Simulation summary

Calculations on Sr2Al2Si2PN5 (P1) with DFT-PBEsol (remark: doubtful) yield an average electron effective mass of 0.72 m₀.
Calculations on Sr2CaSbBrCl2 (P4/mmm) with DFT-PBEsol yield an average electron effective mass of 0.38 m₀.
With DFT-PBEsol, we obtain for Au₂HgSiS₃Se (Cm) (remark: doubtful: it relaxed to a cell whose proportions differ from the given one's by over 8%) an average electron effective mass of 0.28 m₀.
Calculations on Al₄P₃As (Amm2) with optB86b-vdW yield an average electron effective mass of 0.31 m₀.
With DFT-r2SCAN, we obtain for Zn₂ScNO₂ (Cmc2₁) an average electron effective mass of 0.52 m₀.
With DFT (LDA), we obtain for Al2WO6 (P-31m) an average electron effective mass of 1.50 m₀.
With r2SCAN+D3(BJ)-ATM, we obtain for MgSb₂ (Pna2₁) an average electron effective mass of 0.46 m₀.
With DFT-HSE06, we obtain for Y₄S₃O₄ (Amm2) an average electron effective mass of 0.36 m₀.
With DFT-r2SCAN, we obtain for GaAsSSe₃ (P1) an average electron effective mass of 0.67 m₀.
Calculations on Ga3Al2P2Sb3 (R3m) with SCAN+rVV10 (remark: doubtful) yield an average electron effective mass of 0.38 m₀.
Calculations on Ba₃Ga₂O₆ (I4/mmm) with DFT-PBEsol yield an average electron effective mass of 0.34 m₀.
With DFT-r2SCAN, we obtain for KLi₂BP₂ (I4/mmm) an average electron effective mass of 0.54 m₀.
With DFT-HSE06, we obtain for Rb₃KI₈ (Cm) (remark: doubtful) an average electron effective mass of 0.28 m₀.
Calculations on PbCdSe₂ (P4̄m2) with SCAN yield an average electron effective mass of 0.71 m₀.
Calculations on Ge2TeS2Se (Cm) with r2SCAN+D3(BJ) yield an average electron effective mass of 0.55 m₀.
Calculations on GaTaO₄ (Cmmm) with HISS yield an average electron effective mass of 0.69 m₀.
With DFT-r2SCAN, we obtain for InPSSe3 (P1) an average electron effective mass of 0.89 m₀.
With r2SCAN+rVV10, we obtain for In₂ZrBr₆ (P3̄m1) an average electron effective mass of 0.82 m₀.
With SOGGA, we obtain for Be₂Si₂AsP₃ (C2) an average electron effective mass of 0.32 m₀.
With DFT-PBEsol, we obtain for Fr₂NaGaClF₅ (I4mm) an average electron effective mass of 0.43 m₀.
Calculations on InAsO₄ (Cmcm) with DFT-HSE06 yield an average electron effective mass of 0.31 m₀.
Calculations on PdIn₂F₆ (Fm3̄m) with DFT-r2SCAN yield an average electron effective mass of 1.71 m₀.
Calculations on Na₂CaMgAs₂ (P4̄m2) with DFT-HSE06 yield an average electron effective mass of 0.16 m₀.
With LDA (VWN), we obtain for LiK₂AlCl₆ (Fm3̄m) an average electron effective mass of 0.52 m₀.
Calculations on CaTlAlS₄ (Cmcm) with mTASK (remark: doubtful) yield an average electron effective mass of 0.40 m₀.
With DFT-PBEsol, we obtain for CdMg₃Se₂STe (Cm) an average electron effective mass of 0.18 m₀.
With DFT-r2SCAN, we obtain for CsSr₂F₅ (I4/mmm) an average electron effective mass of 0.54 m₀.
With optB88-vdW, we obtain for SrCaO₂ (I4₁/amd) an average electron effective mass of 0.54 m₀.
With DFT-PBEsol, we obtain for CsFeF₆ (R3̄m) (remark: doubtful) an average electron effective mass of 5.49 m₀.
With mTASK, we obtain for AgZn₂GaS₄ (I4̄2m) an average electron effective mass of 0.24 m₀.
With HSE06+D3(BJ), we obtain for Lu₂S₂BrI (Pmm2) an average electron effective mass of 0.54 m₀.
Calculations on Ga₄PAsSb₂ (I4̄) with DFT (LDA) yield an average electron effective mass of 0.03 m₀.